DFT results

| formula | symmetry | case | functional | remark | result | lab value |
|---|---|---|---|---|---|---|
| ZrMo3S5Te3 | P3m1, trigonal | neutral S self-interstitial, supercell size: 36 atoms | r2SCAN+D3(BJ) | doubtful | net spin magnetization integrated over the cell 1.974 Bohr magnetons | - |
| Ni3AgCu4 | Pmm2, orthorhombic | - | r2SCAN | - | mean density of states in a window of roughly ±0.4 eV centred on EF 0.793 states/eV per atom; spin polarization ratio near the Fermi energy -45.22 %; maximum local spin moment 0.527 Bohr magnetons | - |
| HfTiNb6 | Cmmm | - | HSE06 | - | mean density of states in a window of roughly ±0.4 eV centred on EF 1.256 states/eV per atom | - |
| GeSi3 | Pmmn, orthorhombic | - | r2SCAN | - | formation energy from the elements 0.01 eV/atom | - |
| Ru2CoCu | P-6m2, hexagonal | (11-20) face, 5.2 Å slab | LDA | - | work function 4.39 eV | - |
| Cr3Si-type Nb3Pt | - | Pt-site Mg, 1/8 substitution | r2SCAN+SOC | - | substitution energy 2.45 eV | - |
| Rb2TeBrCl3I2 | Cm, monoclinic | - | HSE06 | - | cell volume per atom 38.9 Å^3/atom | - |
| BiSbSeTe2 | R-3m | - | MACE-MPA-0+D3(BJ) (machine-learned potential) | - | cell volume per atom 31.0 Å^3/atom | - |
| Mg4Pt2PdAg | R-3m, rhombohedral | - | r2SCAN | - | calculated energy gap 0.00 eV | - |
| TiW6 | R-3m, rhombohedral | Ti-site Sc, 1/4 substitution | optB88-vdW | - | mean density of states in a window of roughly ±0.4 eV centred on EF 0.508 states/eV per atom | - |
| tetragonal SrNbO3 | - | neutral O vacancy (4-fold site), supercell size: 40 atoms | r2SCAN | - | mean density of states in a window of roughly ±0.4 eV centred on EF 0.282 states/eV per atom | - |
| Nb4Ir5Zn | P4/mmm | (110) surface, 8.1 Å film | HSE06 | - | work function 4.55 eV | - |
| BaRhBiO6 | P312 | - | HSE06 | - | calculated HOMO-LUMO gap 1.200 eV; maximum local spin moment 1.046 Bohr magnetons | - |
| Mo3CAs | Cmcm, orthorhombic | - | PET-OMat-S (machine-learned potential) | - | formation energy from the elements -0.11 eV/atom | - |
| brookite TiO2 | Pbca | (010) surface, 4.6 Å film | r2SCAN | - | ionisation energy 8.44 eV | TiO2 (phase not stated): ionisation energy 7.3 eV |
| Ca4FeO5 | I4/m | (100) surface, 14.7 Å film | PBEsol | - | work function 1.69 eV | - |
| Hf3ZrNi4Ge4 | Pm, monoclinic | - | PBEsol | - | formation energy from the elements -0.83 eV/atom | - |
| RbKSc2As2O | I4mm, tetragonal | (100) face, 4.3 Å slab | HSE12s | - | calculated lowest direct bandgap 1.168 eV | - |
| Ruddlesden–Popper bilayer strontium ruthenate | Ccce, orthorhombic | Ru-site Bi, 1/8 substitution | HSE06 | doubtful: the k-mesh, or the interpolation on it, may be too coarse | net spin magnetization integrated over the cell 13.49 Bohr magnetons | - |
| Ti2Mo2CN3 | P3m1 | - | r2SCAN | - | mean density of states in a window of roughly ±0.4 eV centred on EF 0.357 states/eV per atom; spin polarization ratio near the Fermi energy 2.05 %; maximum local spin moment 0.340 Bohr magnetons | - |
| Sc2S3 (scandium(III) sulfide) | Fddd, orthorhombic | Sc-site Ga (site 2 of 2), 1/16 substitution | LDA | doubtful: it includes the strain energy of another functional's geometry | substitution energy 4.33 eV | - |
| Sr2Cu3InSn4 | P-4m2 | Li substituting for Cu (5-fold site), 1 in 12 | HSE06 | - | substitution energy -0.25 eV | - |
| NiCo2Te4 | I41/amd | neutral Ni interstitial, 28-atom cell | optB86b-vdW | - | mean density of states in a window of roughly ±0.4 eV centred on EF 0.448 states/eV per atom | - |
| Ir4CuAlGa2 | Amm2, orthorhombic | - | PBEsol | - | cell volume per atom 13.4 Å^3/atom | - |